Simulation summary

Sr2CaMoO6 (C2/m); revTPSS (remark: doubtful: it includes the strain energy of another functional's geometry); formation energy -2.67 eV/atom
Li3Sc3Ag3Al2Ga (Imm2); hybrid DFT (HSE06); formation energy -0.38 eV/atom
Nb2Zn (I4/mcm); DFT (r2SCAN); formation energy -0.01 eV/atom
La2RhPd (No. 123); mBEEF; formation energy -0.80 eV/atom
HgSbP (P3m1); DFT (PBEsol); formation energy 0.09 eV/atom
Hf2TiC2 (No. 166); DFT (PBEsol); formation energy -0.78 eV/atom
Sc6TeS12 (No. 148); SevenNet-0 (machine-learned potential); formation energy -1.43 eV/atom
BaMg2Au2 (No. 139); r2SCAN+SOC; formation energy -0.66 eV/atom
Nb3Co2In3 (No. 189); MACE-MPA-0 (machine-learned potential); formation energy -0.04 eV/atom
ordered Zr0.25Ti0.75Si (No. 6); r2SCAN+SOC; formation energy -0.82 eV/atom
GeBi2SeTe3 (R3m); SCAN (remark: doubtful: it includes the strain energy of another functional's geometry); formation energy -0.13 eV/atom
Ba2LaLuPd4P4 (No. 12); DFT (r2SCAN); formation energy -1.24 eV/atom
Ba2Ca4Sr3Mg3 (No. 12); hybrid DFT (HSE06); formation energy -0.01 eV/atom
NbSi (No. 62); r2SCAN-L; formation energy -0.50 eV/atom
NbAl (No. 8); DFT (LDA) (remark: doubtful: it includes the strain energy of another functional's geometry); formation energy -0.23 eV/atom
ZnCuSi (F-43m); r2SCAN+D3(BJ); formation energy 0.09 eV/atom
Sc2MoZn (No. 123); MS1 (remark: doubtful: it includes the strain energy of another functional's geometry); formation energy -0.01 eV/atom
Li2Ga2Se3S (No. 5); DFT (PBEsol); formation energy -0.93 eV/atom
vanadium disilicide (No. 70); DFT (PBEsol); formation energy -0.57 eV/atom [experimental value: VSi2 (P6222): formation enthalpy = -30 kcal/mol (298 K)]
CuNbF6 (No. 225); DFT (r2SCAN); formation energy -2.82 eV/atom
TiNbMo4 (No. 216); RPA@r2SCAN; formation energy 0.05 eV/atom
RuPdGaAl (No. 216); optB88-vdW; formation energy -0.57 eV/atom
KInSi (No. 187); DFT (PBEsol); formation energy -0.01 eV/atom
Y3Zn2Ga (No. 123); hybrid DFT (HSE06); formation energy -0.50 eV/atom
Cd2Pb2SnS5 (No. 160); DFT (r2SCAN); formation energy -0.64 eV/atom
TiFe4Au (No. 216); TM (remark: doubtful: it includes the strain energy of another functional's geometry); formation energy -0.10 eV/atom
Ba2TlInBr5Cl (No. 1); optB88-vdW (remark: doubtful: it includes the strain energy of another functional's geometry); formation energy -1.91 eV/atom
YCuSi (No. 187); DFT (PBEsol); formation energy -0.70 eV/atom
AuMn2Zn (I-4m2); MACE-MPA-0 (machine-learned potential) (remark: not the ground state); formation energy 0.04 eV/atom
NiIn2 (No. 225); DFT (r2SCAN); formation energy -0.19 eV/atom
PbZnSn2Se4 (No. 12); DFT (PBEsol); formation energy -0.43 eV/atom
PtPdNi2Si2 (P3m1); AM05 (remark: doubtful: it relaxed to a cell whose proportions differ from the given one's by over 8%); formation energy -0.55 eV/atom